Simulation summary

Within PET-MAD-S 1.6 (machine-learned potential), Ga3AlLa3 in Imm2 is found to have a transverse elastic wave velocity in the polycrystal of 1.873 km s⁻¹ and an elastic-constant Debye temperature T_D of 210.3 K. ordered Hf0.5Zr0.5Nb2MoB4 in P2/m was studied in SevenNet-l3i5 (machine-learned potential), where its transverse elastic wave velocity in the polycrystal equals 3.811 km s⁻¹ and its elastic-constant Debye temperature T_D equals 542.8 K. Within r2SCAN, the (110) face of CuNi3Fe2 in P4/mmm (film 10.5 angstroms in thickness) is found to have a mean NN distance of 2.451 Å, a slab thickness between the outermost nuclei of 9.021 Å and a min. internuclear distance of 2.408 Å. Within PBEsol, the (100) surface of MgMnSi in P4/nmm (7.6 Å film) is found to have a DOS near E_F (about ±0.2 eV) of 0.650 states/eV per atom, an electron spin polarization in an energy window around E_F of -8.62 % and a maximum site-projected spin moment of 2.595 Bohr magnetons. Li2RbBr3 in Immm was studied in HSE06+BSE, where its 589 nm refractive index with excitonic contributions included equals 1.889. The (100) face of Al2SrTe4 in I422 (film 16.4 angstroms in thickness) was studied in HSE06, where its conduction band minimum below the vacuum level equals 3.58 eV. Within HSE06, AuLa2Sb4 in P-4m2 (remark: doubtful: it includes the strain energy of another functional's geometry) is found to have a ΔH_f of -0.94 eV/atom. A film with its surfaces parallel to the (10-10) planes of CdO (thickness ≈ 13 Å, Te substituted for the outermost O) was studied in PBEsol, where its calculated E_g equals 0.00 eV. The (010) face of Al4Ni2HfY in Amm2 (film 4.1 angstroms in thickness) was studied in AM05 (remark: doubtful: it includes the strain energy of another functional's geometry), where its surface energy σ equals 2.02 J m-2. Within MACE-MPA-0 (machine-learned potential), GaCd2LiSe2S2 in Fmm2 is found to have a bulk modulus B_0 of 40 GPa. Within PBEsol, Li substituting for V in scheelite-type ScVO4 in I41/a (1 in 10) is found to have a calculated occupied-unoccupied gap of 0.690 eV. Within HSE06, Sc3Te2Se2 in P-1 is found to have a DOS near E_F (about ±0.4 eV) of 0.277 states/eV per atom. Within r2SCAN+SOC, SnAgFrCl2F4 in C2 is found to have an atomic volume of 25.7 Å^3/atom. Within HSE12s, the (100) face of AlZn2Cu5 in I4/mmm (film 5.6 angstroms in thickness) (remark: doubtful: it includes the strain energy of another functional's geometry) is found to have a surface energy σ of 1.31 J m-2. ordered BaSe0.6S0.2Te0.2 in Cm was studied in LDA (remark: doubtful: it includes the strain energy of another functional's geometry), where its ΔH_f equals -2.18 eV/atom. Al substituting for Zn (site 2 of 3) in Mg2Zn5O7 in R-3m (20% Al) was studied in TPSS, where its calculated occupied-unoccupied gap equals 0.000 eV.